DFT results

r²SCAN+rVV10 run on Y-doped polar orthorhombic Hf0.5Zr0.5O2 (Pca2₁) with Y on 6.25% of cation sites and charge-compensating vacancies on 1.56% of O sites, film orientation (001), biaxial strain 0%, alloy model: one Hf15Zr15Y2O63 SQS, domain state: single, tensor axes: 1 = long axis, 3 = P direction from the fluorite reference finished: clamped-ion piezoelectric constant e33 = 0.60 C/m², internal-strain part of the piezoelectric constant e33 = -2.01 C/m², clamped-ion elastic constant C33 = 430 GPa
PBE0-D3(BJ)//ωB97X-D3(BJ) run on gaseous ZnCl2(PMe3), name: dichloro(trimethylphosphine)zinc (remark: not checked against measurements) finished: vertical ionization energy = 9.10 eV, adiabatic ionization energy (the cation is in loosely held pieces) = 8.41 eV, adiabatic electron affinity = 0.39 eV, anion vertical detachment energy = 1.59 eV
r²SCAN+rVV10 run on K adatom on a free-standing 1H-MoSe2 monolayer containing a single top-layer Se vacancy, transition-state structure for through-plane migration across the sheet finished: deformation energy of the sheet = 5.79 eV
HSE06 ΔSCF on r²SCAN+rVV10 geometries run on gaseous octamethylcyclotetrasiloxane (OMCTS), C atom (bonded to 3 H and Si; one of 8 alike), one molecule in free space finished: core-level C 1s binding energy (from the vacuum level, calibrated to one measured line) = 289.79 eV, core-level C 1s binding-energy shift (relative to C bonded to 4 H in gaseous CH4) = -1.05 eV
transition-state theory with Eckart tunneling on ωB97M-V//ωB97X-D3(BJ) run on the gas-phase abstraction Ti(N(CH3)2)3Cp + H → Ti(CH3NCH2)(N(CH3)2)2Cp + H2 (remark: not checked against measurements) finished: log10 of the rate constant in cm³ molecule⁻¹ s⁻¹ (100 °C, high-pressure limit) = -12.6, log10 of the rate constant in cm³ molecule⁻¹ s⁻¹ (200 °C, high-pressure limit) = -12.2, log10 of the rate constant in cm³ molecule⁻¹ s⁻¹ (300 °C, high-pressure limit) = -12.0, log10 of the rate constant in cm³ molecule⁻¹ s⁻¹ (400 °C, high-pressure limit) = -11.8
PBE0-D3(BJ)//ωB97X-D3(BJ) run on dissociative electron attachment to gas-phase HfF3(OH) yielding HfF2(OH)⁻ + F (remark: not checked against measurements) finished: thermochemical threshold energy at 0 K = 5.90 eV
harmonic transition-state theory on rev-vdW-DF2 run on surface decomposition of Ti(CH3)2* to Ti(CH2)(CH3)* + H* on the Al termination of Al3Ti(110) (remark: this method missed its lab check on barriers; the barrier may be too low, as DFT didn't follow the whole path) finished: log10 of the forward rate constant in s⁻¹ (200 °C) = 6.0, log10 of the forward rate constant in s⁻¹ (300 °C) = 7.2, log10 of the forward rate constant in s⁻¹ (400 °C) = 8.0, log10 of the backward rate constant in s⁻¹ (300 °C, per site at unit coverages) = 9.1
HSE06 ΔSCF on r²SCAN geometries run on alpha-quartz silica, aluminum–fluorine complex (Al_Si–F_O), charge 0, atom: Al with 3 O at 1.68 to 1.70 Å and 1 F at 1.89 Å, part of the defect (remark: such values missed their lab check, which had only other elements) finished: core-level Al 2p binding-energy shift (relative to Al on Si's site at charge -1) = 2.19 eV
PBE0-D3(BJ) run on gaseous [Lu(OH)3]2 finished: dipole moment = 0.00 D, HOMO energy = -7.93 eV, calculated HOMO-LUMO gap = 6.92 eV, zero-point energy = 198.8 kJ/mol, standard entropy at 298 K = 534 J/(mol K), harmonic wavenumber of the strongest infrared band = 268 cm-1
r²SCAN+rVV10 run on a free-standing (111) film of 5 cation layers cut from polar orthorhombic (Pca21) HfO2, polar axis c, with 1 H2O taken up on each face and 1 × (H⁺ taken off on the positive face and H⁺ added on the negative face) per 45 Å² cell (remark: not checked against measurements) finished: spacing between cation layers 1 and 2 (counted from the polarization's positive face) = 2.950 Å, spacing between cation layers 2 and 3 (counted from the polarization's positive face) = 2.933 Å, spacing between cation layers 3 and 4 (counted from the polarization's positive face) = 2.938 Å, spacing between cation layers 4 and 5 (counted from the polarization's positive face) = 2.934 Å
RPBE on r²SCAN geometries run on Al atom inserted into amorphous Ru46W28N26, initially placed in the largest voids and relaxed, averaged over sites (remark: not checked against measurements; a learned potential made the glass; the glass settled further at some sites) finished: solution energy (against bulk Al) = -0.45 eV
optB88-vdW//rev-vdW-DF2 run on the reaction Ti(CH3)Cl3* + AlI2* → Ti(CH3)Cl2* + AlClI2* on Al-terminated γ-TiAl(110) (remark: the same calculation in rev-vdW-DF2 missed its lab check) finished: activation barrier from the separately adsorbed reactants = 0.43 eV
RPBE run on single copper adatom on copper (111) with titanium on a quarter of the top-layer lattice sites (remark: not checked against measurements; the added element's arrangement is assumed) finished: hopping diffusion barrier in the easiest direction = 0.309 eV, barrier for exchange with a surface atom = 0.575 eV
r²SCAN with spin–orbit coupling + Boltzmann transport with a constant mean free path run on fluorite-type NbH2 (Fm-3m), r2SCAN structure (remark: not checked against measurements) finished: transverse orbital magnetoresistance Δρ/ρ (averaged over three axes, with field times mean free path at 100 T nm) = 0.40 %, transverse orbital magnetoresistance Δρ/ρ (averaged over three axes, with field times mean free path at 1000 T nm) = 14 %, longitudinal orbital magnetoresistance Δρ/ρ (averaged over three axes, with field times mean free path at 100 T nm) = 0.10 %, longitudinal orbital magnetoresistance Δρ/ρ (averaged over three axes, with field times mean free path at 1000 T nm) = 3.6 %
DFT (r2SCAN) run on LuPt2Si2 (I4/mmm), r2SCAN structure finished: mean Fermi velocity = 6.17 ×10⁵ m/s
r²SCAN+rVV10//rev-vdW-DF2 run on decomposition of adsorbed Mo(PF2)(PF3) to adsorbed Mo(PF2) and adsorbed PF3 on the Mo(110) surface (remark: this method puts whole depositions too far uphill) finished: reaction energy (each species adsorbed separately) = 0.51 eV
harmonic transition-state theory on r²SCAN+rVV10//rev-vdW-DF2 run on the reaction SiFI* → SiF* + I* on Si-terminated TaSi2(10-12) (remark: the same calculation in rev-vdW-DF2 missed its lab check on barriers) finished: log10 of the forward rate constant in s⁻¹ (200 °C) = 11.7, log10 of the forward rate constant in s⁻¹ (300 °C) = 11.9, log10 of the forward rate constant in s⁻¹ (400 °C) = 12.0
DFT (r2SCAN) run on O_i in a-In-Ga-O (In:Ga = 1:2), at a site where it rests at charge 0 as a peroxide ion, with O bonded to Ga at 1.97 Å, Ga at 1.99 Å, and O bonded to Ga at 2.13 Å, In at 2.23 Å, Fermi level at the conduction band minimum, against ½O2 (remark: a learned potential made the glass; not checked against measurements, and a related check on crystals missed; a single hole may be bound too weakly; one site in one model) finished: formation energy (charge -1) = 0.43 eV
r²SCAN+rVV10 run on layered hexagonal ZnO alloyed with Be (25% of the cation sublattice), flat layers imposed, zero stress, one Zn36Be12O48 special quasirandom structure (SQS) finished: mean Bader charge of Zn = 1.31 e, mean Bader charge of Be = 1.76 e, mean Bader charge of O = -1.42 e
LAK on r²SCAN geometries run on amorphous phase of In-Ga-Zn-O with 10:1:1 cation stoichiometry, In atom (bonded to 6 O; 3.54 Å from the defect) at an O vacancy holding one H (charge +1; as H on metal; the missing O was bonded to 4 In; nearest metals In at 2.1 Å, In at 2.2 Å, In at 2.3 Å, In at 2.6 Å and In at 3.5 Å) (remark: such values missed their lab check, which had only other elements; a learned potential made the glass) finished: quadrupole coupling C_Q of ¹¹⁵In = -142 MHz
DFT (r2SCAN) run on interstitial C at the (10 -6 -4 1)/(8 -6 -2 -9) asymmetric grain boundary (70°) of hcp Ru, 94 sites prescreened with a machine-learned potential, this one at rank 3 from the most stable, 0.99 solute atoms per square nanometre (remark: not checked against measurements) finished: segregation energy from its most stable site in bulk Ru (negative if bound) = -1.56 eV
DFT (r2SCAN) run on H interstitial in an electrode/dielectric/electrode stack of (010)-oriented monoclinic ZrO2 between TiN(001), m-ZrO2, interface 2, distance to outer electrode plane 9.2 Å, defect density 9.2×10¹³/cm² (remark: one site in one model; the defect moves or rebonds away from this site; the charge is unsure) finished: charge state at the electrode's Fermi level = -1 e
DFT (r2SCAN) run on amorphous InGaZnO4 generated with a cooling rate of 3 K/ps, O atom (bonded to 1 In, 1 Ga and 1 Zn at 1.83 to 2.10 Å), pristine structure from quench run 4 (remark: such values missed their lab check; a learned potential made the glass) finished: quadrupole coupling C_Q of ¹⁷O = 3.47 MHz, field-gradient asymmetry η = 0.70
hybrid DFT (HSE06) run on Bi on Sn's site in free-standing monolayer 1T-SnS2 (remark: such sites, shapes and spins missed their lab check) finished: net spin moment (charge +2) = 1 μB, distance from the Bi atom to its nearest neighbour, S (charge +2) = 2.64 Å, Bader charge of the Bi atom (charge +2) = 1.40 e, net spin moment (charge +1) = 0.0 μB, distance from the Bi atom to its nearest neighbour, S (charge +1) = 2.60 Å, Bader charge of the Bi atom (charge +1) = 1.56 e